Simulation summary

crystal; symmetry; case; functional; remark; conduction band minimum below the vacuum level [eV]; measured
lonsdaleite (C); P63/mmc; (10-10) surface, 17.4 Å film, hydrogen-capped; PBE; -; 1.0; -
Sb4S3Te3(010); C2/m; 8.1 Å thin film; revPBE; -; 3.7; -
HAlO2; Pa-3; (001) surface, 11.9 Å film; HSE06@PBE; -; 2.3; -
Janus SnSSe; P3m1; sheet, 1 layer; LDA; doubtful; 5.3; -
RbScO2(11-20); P6_3/mmc; 6.6 Å thin film; r²SCAN; -; 0.6; -
Ge3Si(11-20); P3m1; 8.0 Å layer with hydrogen surface passivation; optB88-vdW; -; 3.5; -
ilmenite NaSbO3(11-20); R-3; 8.0 Å thin film; HSE06@PBE; -; 4.5; -
In3TeSeS; Cm; sheet, 2 layers; LDA; -; 4.8; -
CaCd2As2(11-20); P-3m1; 8.7 Å thin film; HSE06; -; 3.4; -
Al5P2As3; I-4m2; (100) surface, 5.9 Å film; HSE06; -; 5.0; -
Nb2S5; Pmmn; sheet, 1 layer; rVV10; -; 5.8; -
Sb2Se3; Pnma; 2D form, thickness 1 layer; PBEsol+D3; -; 4.4; Sb2Se3 (Pnma): electron affinity = 4.15 eV
TiBrCl(100); P4/nmm; 6.9 Å thin film; LDA; -; 3.7; -
MoSSe; P6_3mc; 2D form, 3-layer stack; LDA; doubtful; 3.7; -
monoclinic ZrO2; P21/c; (001) surface, 5.2 Å film; HSE06@PBE; -; 2.4; ZrO2 (phase not stated): electron affinity = 2.07 eV
cubic SrF2(111); Fm-3m; 13.5 Å thin film; rSCAN; -; 1.1; -
zinc-blende AlAs(110); F-43m; 16.2 Å thin film; HSE06; -; 4.1; AlAs (zincblende, F-43m): electron affinity = 3.5 eV (298 K)
Ge2Sb2Se5; -; sheet; PBEsol; -; 4.7; -
In2AlSb2As(100); Imm2; 8.8 Å thin film; r2SCAN+D3(BJ); -; 3.9; -
zinc-blende BP(110); F-43m; 6.4 Å thin film; WC; -; 5.2; -
orthorhombic CsPbBr3(010); -; 9.1 Å thin film; revTPSS; -; 2.5; -
In2GaSb3; Imm2; (010) surface, 13.5 Å film; r²SCAN; -; 4.1; -
tiemannite (HgSe); -; (110) slab, 11.1 Å thin film; PBE+D3(BJ); -; 5.0; -
beta-GaAlO3(001); -; 22.2 Å thin film; PBEsol; -; 4.8; -
wurtzite ZnS; P63mc; (10-10) surface, 6.6 Å film; r²SCAN; -; 3.3; ZnS (zincblende, F-43m): electron affinity = 3.9 eV
Tl2ClBr; R-3m; (11-20) surface, 9.1 Å film; HSE06; -; 2.3; -
Al2InGaTeSe3; Cm; sheet, 1 layer; HSE06@PBE; doubtful; 3.7; -
BiSbSTe2; R3m; sheet, 2 layers; MS2; doubtful; 4.0; -
Ga2AlAs3(010); Imm2; 12.2 Å thin film; revTPSS; -; 4.2; -
MgZn3S2Se2(11-20); P3m1; 5.9 Å thin film; PBEsol; -; 3.5; -
Si3H; -; 2D form, H → F in the outermost H layer; PBEsol; -; 5.8; -
SnZnSe2; R3m; 2D form, thickness 1 layer; HSE06; doubtful; 4.8; -